Computed values

ωB97M-V//PBE0-D3(BJ) run on gas-phase reaction GeI4 + NH3 → GeI3(NH2) + HI (remark: not checked against measurements) finished: reaction enthalpy ΔHr at T = 298 K = 59.4 kJ/mol, ΔG_rxn at 298 K and 1 bar = 52 kJ/mol, ΔG_rxn at 500 K and 1 bar = 45 kJ/mol, ΔG_rxn at 700 K and 1 bar = 37 kJ/mol
r2SCAN+rVV10 run on SiN:H (Si-rich, amorphous, H content 13 at.%, model Si52N56H16), reaction Si-H + HF → Si-F + H2 of one molecule with one Si-H bond, attack at Si bearing 1 H and 3 N, leaving H attached to 1 Si, at one 1.49 Å bond selected for a low-energy product (remark: this method missed its lab check on reaction energies; the glass is a bond-switching model) finished: reaction free energy ΔG (T = 25 °C, p = 1 bar for each gas, byproduct desorbed into the gas) = -1.66 eV, reaction free energy ΔG (T = 400 °C, p = 1 bar for each gas, byproduct desorbed into the gas) = -1.58 eV, reaction free energy ΔG (T = 900 °C, p = 1 bar for each gas, byproduct desorbed into the gas) = -1.50 eV